Simulation summary

| crystal | case | method | remark | initial-state chemical shift of the Zn 1s binding energy from its mean in the defect-free film [eV] | Zn 1s binding energy shift in the initial-state approximation, relative to the same atom without the defect [eV] |
|---|---|---|---|---|---|
| InGaZnO4 quenched into the amorphous state at 3 K ps⁻¹ | Zn atom (bonded to 4 O; 3.18 Å from the defect) at an O vacancy (charge +2; the missing O was bonded to 2 In and 1 Ga; nearest metals In at 2.5 Å, In at 2.6 Å, Ga at 2.6 Å, Ga at 3.2 Å and Zn at 3.2 Å) | r2SCAN meta-GGA | not checked against measurements; a learned potential made the glass; without the cell's charged background, about 0.2 eV higher per unit of positive charge; with the core hole its sign may differ | 0.36 | 0.11 |
| a-In–Ga–Zn–O with cation ratio In:Ga:Zn = 2:1:3 | Zn atom (neighbours O at 1.87, 1.89 and 1.90 Å; nearest metal Zn at 3.00 Å; 2.59 Å from the defect) at an O vacancy (charge +2; the missing O was bonded to 2 In, 1 Ga and 1 Zn; nearest metals In at 2.4 Å, In at 2.5 Å, Zn at 2.6 Å, Ga at 2.8 Å and Zn at 2.9 Å) | r2SCAN meta-GGA | not checked against measurements; a learned potential made the glass; without the cell's charged background, about 0.2 eV higher per unit of positive charge; with the core hole its sign may differ | 1.17 | 0.77 |